{"compound": "rhombohedral ordered Cs0.5K0.5Cl", "space_group": "R-3m", "system": "under an applied pressure of 2 GPa", "method": "DFT (PBEsol)", "remark": "without LO-TO splitting", "top zone-centre optical mode [1/cm]": 163}
{"compound": "trigonal ordered W0.5Mo0.5S1.5Se0.5", "space_group": "P3m1", "system": "biaxial ε∥ = -0.8%, (0001) plane", "method": "GFN1-xTB (tight binding)", "remark": "doubtful: it relaxed to a cell whose proportions differ from the given one's by over 8%", "strain energy [meV per atom]": 1.483, "half-trace of the in-plane stress tensor (compression negative) [GPa]": -1.692}
{"compound": "tetragonal MgKP", "space_group": "P4/nmm", "method": "DFT (r2SCAN)", "remark": "without LO-TO splitting", "top zone-centre optical mode [1/cm]": 349}
{"compound": "CoCuAg2", "space_group": "P4/mmm", "method": "DFT (LDA)", "V/N [Å³/atom]": 13}